{"compound": "KH3Cu2S2O10", "space_group": "C2/m", "system": "neutral sulfur self-interstitial, relative to the pure elements, supercell of 36 atoms", "method": "DFT-r2SCAN", "energy of formation [eV]": 3.14}
{"compound": "Cd2HgSeTe2", "space_group": "C2", "system": "neutral mercury-on-tellurium antisite, relative to the pure elements, supercell of 24 atoms", "method": "DFT-HSE06", "remark": "doubtful: it includes the strain energy of another functional's geometry", "energy of formation [eV]": 1.81}
{"compound": "BiGaO3", "space_group": "Pnma", "system": "neutral gallium-on-bismuth antisite, relative to the pure elements, supercell of 40 atoms", "method": "PET-MAD-S 1.6 (machine-learned potential)", "energy of formation [eV]": -0.69}
{"compound": "GaAlNSb", "space_group": "Cc", "system": "neutral nitrogen vacancy, relative to the pure elements, supercell of 40 atoms", "method": "DFT-PBEsol", "energy of formation [eV]": 1.91}
{"compound": "Y2LuScO6", "space_group": "P-6m2", "system": "neutral yttrium self-interstitial, relative to the pure elements, supercell of 30 atoms", "method": "MS-PBEl", "remark": "doubtful: it includes the strain energy of another functional's geometry", "energy of formation [eV]": 4.07}
{"compound": "ordered In0.75Al0.25As0.75Sb0.25", "space_group": "Pmm2", "system": "neutral indium vacancy (next to 3 As and 1 Sb), relative to the pure elements, supercell of 32 atoms", "method": "optB88-vdW", "remark": "doubtful: it includes the strain energy of another functional's geometry", "energy of formation [eV]": 2.41}
{"compound": "Mn2FeB2", "space_group": "P4/mbm", "system": "neutral boron vacancy, relative to the pure elements, supercell of 40 atoms", "method": "DFT-PBEsol", "energy of formation [eV]": 1.75}
{"compound": "ordered Pb2SnSe2.5Te0.5", "space_group": "P3m1", "system": "neutral selenium-on-tin antisite (site 2 of 2), relative to the pure elements, supercell of 36 atoms", "method": "DFT-r2SCAN", "energy of formation [eV]": 1.55}
{"compound": "TiTaC", "space_group": "R3m", "system": "neutral titanium-on-tantalum antisite (site 1 of 2), relative to the pure elements, supercell of 24 atoms", "method": "MACE-MPA-0 (machine-learned potential)", "energy of formation [eV]": -0.15}
{"compound": "Ta3MoSi2C6", "space_group": "P3m1", "system": "neutral silicon-on-molybdenum antisite, relative to the pure elements, supercell of 48 atoms", "method": "SevenNet-0 (machine-learned potential)", "energy of formation [eV]": -0.35}
{"compound": "ordered K0.5Na0.5LiS", "space_group": "P4mm", "system": "neutral lithium vacancy, relative to the pure elements, supercell of 24 atoms", "method": "DFT-HSE06", "remark": "doubtful: it includes the strain energy of another functional's geometry", "energy of formation [eV]": 3.64}
{"compound": "Ti7MoC4", "space_group": "R3m", "system": "neutral Ti vacancy (site 2 of 3), 24-atom cell, from the pure elements", "method": "DFT-PBEsol", "energy of formation [eV]": 4.57}
{"compound": "ZnAl2SnO6", "space_group": "R3", "system": "neutral aluminum vacancy (site 1 of 2), relative to the pure elements, supercell of 40 atoms", "method": "DFT-PBEsol", "energy of formation [eV]": 11.56}
{"compound": "Ga2AlSb3", "space_group": "P6_3mc", "system": "neutral gallium vacancy (site 2 of 2), relative to the pure elements, supercell of 36 atoms", "method": "PET-OMat-S (machine-learned potential)", "energy of formation [eV]": 2.11}
{"compound": "V2SnO6", "space_group": "P-31m", "system": "neutral lithium interstitial, relative to the pure elements, supercell of 27 atoms", "method": "DFT-r2SCAN", "energy of formation [eV]": -1.60}
{"compound": "Ta2WAlC2", "space_group": "P3m1", "system": "neutral W vacancy (6-fold site), 48-atom cell, from the pure elements", "method": "DFT-PBEsol", "energy of formation [eV]": 0.39}